compound & symmetry & case & functional & remark & ρ_film (5 nm, 295 K) [μΩ-cm] & ρ_film (10 nm, 295 K) [μΩ-cm] & ρ_film (20 nm, 295 K) [μΩ-cm] \\
\hline
YCoSi2 & Cmcm & (001) top surface, current along [100], single crystal with fully diffuse surfaces & r2SCAN + a Boltzmann size-effect model & not checked against measurements; its bulk resistivity comes from a calculation that missed its lab check & 34.9 & 27.3 & 23.4 \\
C14 YOs2 & P63/mmc & (11-20) single crystal, in-plane transport perpendicular to [0001], fully diffuse surface scattering (p = 0) & PBEsol + a Boltzmann size-effect model & not checked against measurements; its bulk resistivity comes from a calculation that missed its lab check; the phonons aren't converged; the lattice has imaginary phonons at 295 K in one or more functionals; the mean free path is too short for Boltzmann transport to be reliable & 99.7 & 92.7 & 89.4 \\
Ca2Pt2Cd & Immm & (101) top surface, current along [11-1], single crystal with fully diffuse surfaces & r2SCAN + a Boltzmann size-effect model & not checked against measurements; its bulk resistivity comes from a calculation that missed its lab check & 31.3 & 22.0 & 16.9 \\
MoB & I41/amd & (110) top surface, current along [1-10], single crystal with fully diffuse surfaces & r2SCAN + a Boltzmann size-effect model & not checked against measurements; its bulk resistivity comes from a calculation that missed its lab check & 18.8 & 15.4 & 13.6 \\